DFT results

RPBE run on bcc Mo Σ3 (111)[1-10] symmetric tilt grain boundary containing Li solute, 1 solute atom per 0.69 nm² (remark: the same calculation in r2SCAN missed its lab check) finished: minimum segregation energy over all sites, relative to a substitutional site in bulk Mo (negative if bound) = -0.36 eV
ωB97X-D3(BJ) run on gaseous Mo(CH2CHCH2)3(NH2NH) finished: μ = 2.26 D
r2SCAN on r2SCAN+rVV10 geometries run on amorphous-phase SrTiO3, reaction Sr-O + H2 → Sr-H + H-O of one molecule with one Sr-O bond, one representative site: d(Sr–O) = 2.59 Å, attacked Sr neighbors 7 O, leaving O neighbors 1 Ti + 3 Sr, ∠Sr–O–X = 89°, 97°, 110° from this bond (remark: barely checked against measurements; a learned potential made the glass; other bonds change too; probably about 0.2 eV too low, to judge by coupled cluster on molecules; the search is unsure in glasses with a metal; reducing the cations instead may be far more favourable; the attacked bond doesn't fully break) finished: E_TS (vs. free gas + empty glass) = 1.45 eV, barrier height from the molecule's lowest-energy configuration adjacent to the bond = 0.87 eV
DFT-HSE06 run on ordered In0.25Al0.75P in P-43m, vanadium dopant on an In site, atomically ordered alloy (remark: this method missed its lab check on levels) finished: E_ZPL (hole capture, initial charge -1) = 1.90 eV, d_FC (hole capture, initial charge state -1) = 0.20 eV, mean phonon energy of the q → q + 1 hole-capture transition with q = -1 = 42 meV, Huang–Rhys factor (lower bound) for hole capture in the -1 charge state = 4.7, classical barrier ΔE_b for non-radiative hole capture in the -1 charge state = 3.62 eV, peak emission energy E_em for hole capture at charge -1 (if radiative) = 1.70 eV
DFT-r2SCAN run on amorphous Ga-Zn oxide (Ga:Zn = 1:1), O atom (bonded to 2 Ga and 1 Zn at 1.81 to 1.97 Å), defect-free, quenched sample 4 (remark: such values missed their lab check; a learned potential made the glass) finished: oxygen-17 quadrupolar coupling C_Q = 4.96 MHz, quadrupole asymmetry parameter η = 0.74
HISS + one-dimensional multiphonon theory with HSE06 coupling run on polar orthorhombic hafnium(IV) oxide in Pca21, C dopant on an O site, 4-coordinate O site, mean O–Hf bond length 2.18 Å, spin-only moments 0 μB (charge +6) and 1 μB (charge +5), charge +5 in a higher-lying local minimum (remark: it has rearranged away from the named sites; one charge is never the lowest (negative U); an unsure charge correction; a lower structure may be missing; from an extrapolated curve; other routes probably dominate; such values missed their lab check badly, and real capture can be far faster) finished: direct multiphonon electron capture cross-section at room temperature, charge state +6 = 9.7e-16 cm²
PBEsol on HSE06 geometries run on magnesium monoxide, defect pair of a Li dopant on a Mg site and a Ga dopant on a Mg site, charge +1, spin 1/2, about Cs symmetry, nucleus: Li with 6 O at 1.96 to 2.31 Å, part of the defect, 2.31 Å from the atom with the most spin (remark: HSE06, which gave the structure, may spread the hole too far) finished: contact hyperfine coupling to the lithium-7 nucleus = -2.07 MHz, ⁷Li dipolar hyperfine coupling T (A∥ = a_iso + 2T) = 0.88 MHz, C_Q(⁷Li) = -0.02 MHz, net spin within the atom's Voronoi cell = 0.001 electrons
LC-ωPBE-D3(BJ)/SMD//B3LYP-D4 run on aqueous cleavage of the Si-C bond of Si(OH)2-CH2 in the ring Si(OH)2CH2(SiH2CH2) (a cluster model of SiC or SiCO) by F⁻, extra explicit waters: 3, etchant: 1 M, mechanism: associative (remark: this method missed its lab check) finished: Gibbs energy change ΔG for forming the prereaction complex from the separated reactants at 25 °C = 23.1 kJ/mol, Gibbs free energy of the first transition state (Si-F bond formation) relative to the separated reactants at 25 °C = 57.8 kJ/mol, G_rel of the intermediate (adduct, 25 °C, separated reactants as reference) = 51.9 kJ/mol, G_rel(TS2) at 25 °C (Si–C bond rupture and H transfer, separated reactants = 0) = 85.6 kJ/mol, product-complex free energy at 25 °C, referenced to the free reactants = -124.8 kJ/mol
DFT (LDA) run on parallel bilayer of CdBr2 along the sliding pathway from AbC/AbC to AbC/BcA stacking, sites labeled bottom to top, uppercase for anions and lowercase for cations (remark: not checked against measurements; the LDA lacks long-range dispersion) finished: interlayer binding energy for AbC AbC stacking = 7.56 meV Å⁻²
RPBE//r2SCAN+rVV10 run on diamond(100)-(2×1), with one H on each dimer atom, after replacing 11.9 H per nm² by Br, removal of one surface atom as CBr2(g), A = 1.01 nm² per surface cell (remark: not checked against measurements; a rebuilt layer, which a real surface needn't reach; an upper bound) finished: lowest removal energy found among the sites, with any ligands supplied by the surface = 3.71 eV
transition-state theory on PBEsol run on single Mg adatom at a triangular-microfacet step edge (B step) on the (111) face of Rh (remark: the same calculation in r2SCAN+rVV10 missed its lab check on barriers; the prefactor is assumed, and may be tenfold off) finished: single-path rate of adatom descent at the step via atomic exchange at 25 °C = 0.053 s⁻¹, single-path rate of adatom descent at the step via atomic exchange at 100 °C = 30 s⁻¹, single-path rate of adatom descent at the step via atomic exchange at 250 °C = 41000 s⁻¹, single-path rate of adatom descent at the step via atomic exchange at 400 °C = 2.2e+06 s⁻¹
r2SCAN ΔSCF on r2SCAN+rVV10 geometries run on bare h-La2O3(0001), B atom (in B2H6; bonded to 4 H, and to La of the surface) of reacted B2H6 (rearranged), coverage 0.83 × 10¹⁴ cm⁻² (remark: its lab check passed, but had no case like this; other products may be lower; a little less sure, as it converged slowly) finished: B 1s binding energy (referenced to the vacuum level of the adsorbate-free surface, calibrated to one measured line) = 192.89 eV
DFT-r2SCAN run on amorphous 1:3:6 indium-gallium-zinc oxide, O atom (bonded to 4 Zn at 1.94 to 2.00 Å), undefected host, quenched structure no. 5 (remark: such values missed their lab check; a learned potential made the glass) finished: oxygen-17 quadrupolar coupling C_Q = 1.60 MHz, quadrupole asymmetry parameter η = 0.84
r2SCAN+rVV10 run on polar orthorhombic (Pca21) HfO2 with Pr on 18.8% of the cation sites and compensating vacancies on 4.69% of the O sites, stress-free, one quasi-random Hf26Pr6O61 cell (remark: not checked against measurements; the polar phase is strongly distorted) finished: isotropic aggregate bulk modulus, (K_V + K_R)/2 = 205 GPa, VRH shear modulus = 91 GPa
HISS run on rutile titanium(IV) oxide, O vacancy, total spin moment of 1 μB in the +1 charge state and 2 μB in the 0 charge state (remark: depends on the cell's size; the host also self-traps holes; such values missed their lab check) finished: FWHM at 0 K of the luminescence from hole capture by a centre of charge 0 = 0.64 eV
r2SCAN on r2SCAN+rVV10 geometries run on SiO2 (amorphous, Si:OH = 6:1, model formula Si36O75H6), reaction Si-O + CH3OH → Si-OCH3 + H-O of one molecule with one Si-O bond, for one 1.63 Å Si–O bond chosen for its low-energy transition state, attacked Si coordinated by 4 O, leaving O by 2 Si, Si–O–Si angle 138° (remark: barely checked against measurements; the glass is a bond-switching model; probably about 0.2 eV too low, to judge by coupled cluster on molecules) finished: E_TS (vs. free gas + empty glass) = 0.45 eV, barrier height from the molecule's lowest-energy configuration adjacent to the bond = 0.74 eV
RPBE//r2SCAN+rVV10 run on initially unpassivated In0.5Ga0.5As(110) with chlorine adsorbed to an areal density of 5.5 atoms/nm², removal of one surface atom as InCl(g), A = 1.46 nm² per surface cell (remark: not checked against measurements; a rebuilt layer, which a real surface needn't reach; an upper bound; the alloy is an ordered stand-in) finished: lowest removal energy found among the sites, with any ligands supplied by the surface = 1.08 eV
optB88-vdW on rev-vdW-DF2 geometries run on bare θ-TaN(0001), ending in Ta, ordered monolayer of the carboxylic acid C13H26O2 (R-COOH → RCOO* + ½ H2, R = dodecyl), molecules packed at 4.48 per nm², 1 to a cell (remark: not checked against measurements; noisy by about 0.05 eV) finished: work function of the bare surface = 5.26 eV
PBEsol (partly with r2SCAN force constants) + T-matrix and Boltzmann transport run on α-aluminum(III) oxide in R-3c, Ni interstitial, defect charge q = 0, n_def = 1 × 10^20 cm^-3, orientation-averaged (remark: the same calculation in r2SCAN missed its lab check) finished: lattice contribution to thermal conductivity at room temperature including boundary scattering with L_b = 20 nm = 10.2 W/m-K, lattice contribution to thermal conductivity at room temperature including boundary scattering with L_b = 100 nm = 15.1 W/m-K, lattice contribution to thermal conductivity at room temperature including boundary scattering with L_b = 1000 nm = 20.4 W/m-K
r2SCAN+rVV10 run on antiparallel bilayer of ZnI2 in the CdI2 structure undergoing interlayer sliding from AbC AcB to AbC BaC stacking, sites labeled bottom to top, uppercase for anions and lowercase for cations (remark: this method missed its lab check; rough, as the fitted sliding curve is poor) finished: Frenkel–Kontorova soliton width for a shear wall = 2.94 nm
harmonic transition-state theory on RPBE//rev-vdW-DF2 run on reaction IrCp(CO)2* → Ir(CO)2* + (Cp)* on Ir(211) precovered with 7.7 CO per nm², lateral cell area: 1.82 nm² (remark: an adsorbate's ring lies on the surface, and has nearly left its metal; an adsorbed state may be short-lived; the saddle has no imaginary mode on a rigid slab; may be too fast, as any rise to the separated fragments isn't counted; the reactant is unbound in this method, so this means little) finished: log10 k_fwd (s⁻¹) at 200 °C = 12.0, log10 k_fwd (s⁻¹) at 300 °C = 12.1, log10 k_fwd (s⁻¹) at 400 °C = 12.3
optB86b-vdW on r2SCAN geometries run on NbC in Fm-3m, Y on Nb's site (remark: not checked against measurements) finished: solution energy of Y relative to bulk Y and bulk Nb = 0.67 eV
DD-PBE0 on HSE06 geometries run on elemental silicon, Ti interstitial, charge 0, spin 1, about C3v symmetry, nucleus: Si with 4 Si at 2.33 to 2.36 Å, 4.8 Å from the atom with the most spin, mean of 3 alike (remark: the ground state is unsure; the isotropic part lacks core polarization) finished: ²⁹Si isotropic hyperfine coupling constant = -14.6 MHz, ²⁹Si anisotropic HFCC A_aniso (A∥ = A_iso + 2A_aniso) = -0.52 MHz
DFT-r2SCAN run on amorphous 2:1:2 indium-gallium-zinc oxide, In atom (with a share of the trapped electrons; neighbours O at 2.17, 2.21, 2.28, 2.29 and 2.33 Å; nearest metal In at 2.84 Å; 3.04 Å from the defect) at interstitial H (charge -1; as a hydroxyl; nearest metals Zn at 2.5 Å, In at 2.7 Å, In at 2.8 Å, In at 3.0 Å and Zn at 3.1 Å) (remark: a learned potential made the glass; metals trap two of the electrons, and in HSE06 such forms are almost never as stable as charge +1; includes a lasting rearrangement of the glass) finished: sphere-projected s population difference for the same atom (defective minus defect-free) = 0.06
ωB97M-V/C-PCM//B3LYP-D4 run on Si(OH)2-O Si-O bond of the ring Si(OH)2O(SiH2O) (a strained SiO2 cluster model) cleaved by HF with HCl in water, associative mechanism, 3 additional explicit waters, preformed etchant complex at 1 mol/L (remark: this method missed its lab check) finished: Gibbs energy change ΔG for forming the prereaction complex from the separated reactants at 25 °C = 14.2 kJ/mol, Gibbs free energy of the first transition state (Si-F bond formation) relative to the separated reactants at 25 °C = 29.9 kJ/mol, product-complex free energy at 25 °C, referenced to the free reactants = -111.7 kJ/mol
PBEsol on rescaled r2SCAN geometries run on ruthenium monoaluminide in Pm-3m, Ti_Al + N_i defect complex, CsCl prototype, 108-site supercell, pair distance 3.41 Å, 2 common host neighbours, N coordinated by 2 Al and 4 Ru (remark: not checked against measurements) finished: E_b (positive if bound) = -0.047 eV
r2SCAN ΔSCF run on amorphous In-Ga-Zn oxide (In:Ga:Zn = 1:2:1), O atom (neighbours Ga at 1.88 Å (which has 4 O), In at 2.07 Å (4 O), Zn at 2.09 Å (4 O), Ga at 2.11 Å (5 O); 2.47 Å from the defect) at an O vacancy (charge +2; the missing O was bonded to 2 In, 1 Ga and 1 Zn; nearest metals Ga at 2.1 Å, In at 2.3 Å, Zn at 2.6 Å, In at 3.1 Å and Zn at 3.3 Å) (remark: not checked against measurements; a learned potential made the glass; without the cell's charged background, about 0.2 eV higher per unit of positive charge) finished: ΔBE(O 1s) relative to the O mean in the defect-free film = 0.84 eV
r2SCAN+rVV10 run on a free-standing (0001) film of 6 cation layers cut from wurtzite (P63mc) ZnO, 2×2 cell, with 1 × (OH⁻ added on the positive face and H⁺ added on the negative face) per 36 Å² cell (remark: not checked against measurements) finished: average Bader charge per cation in cation layer 1 from the P+ surface = 1.24 e, average Bader charge per cation in cation layer 2 from the P+ surface = 1.26 e, average Bader charge per cation in cation layer 3 from the P+ surface = 1.27 e, average Bader charge per cation in cation layer 4 from the P+ surface = 1.27 e, average Bader charge per cation in cation layer 5 from the P+ surface = 1.27 e, average Bader charge per cation in cation layer 6 from the P+ surface = 1.29 e
DD-r2SCAN run on β-trisilicon tetranitride, defect pair of a Hf dopant on a Si site and a C dopant on a Si site, most stable geometry for each charge state (remark: not checked against measurements) finished: relaxation volume for q = -1, E_F at the VBM = 6.3 Å^3, trace of the relaxation volume tensor for q = -1, E_F at the CBM = 4.0 Å^3
optB86b-vdW on r2SCAN geometries run on Al1 Os1 in Pm-3m, Pt diffusion via vacancies, on the Al sublattice, in a pair with one Al vacancy (remark: the same calculation in r2SCAN missed its lab check; a lower, disordered structure isn't counted; an upper bound) finished: diffusion activation energy at constant vacancy concentration = 3.36 eV
LC-ωPBE-D3(BJ)/SMD//B3LYP-D4 run on reaction of Sn(CH3)2(OH)-OSn(OH)2CH3 with HF2⁻ in water breaking the Sn-O bond (cluster model of a tin-oxo resist), microsolvated by 3 extra waters, 1 mol/L etchant, metal binds the entering ligand first (remark: this method missed its lab check; the change with temperature is unreliable; the metal has fewer neighbors than in many solids, so may react far more easily than its film; the metal may hold too few waters; ωB97M-V's barriers on metals are below measured ones; forms with a further bridge, which can be much lower, were left out) finished: decadic logarithm of the Eyring–Polanyi rate per bond in s⁻¹ at 80 °C with etchant at 1 mol dm⁻³ = 6.5
RPBE//r2SCAN+rVV10 run on H-terminated Ge(111) with one H per top-layer Ge atom, etch step (*Ge)2GeCl2 + Cl(g) → (*Ge)GeCl3 + *Ge• (Cl• breaking the Ge-Ge back bond; once the site has reacted with 1 HCl), A = 1.25 nm² per surface cell (remark: not checked against measurements; its electronic state is in doubt; without the halogen atom's spin-orbit coupling) finished: E(product) − E(separated reactants) = -1.68 eV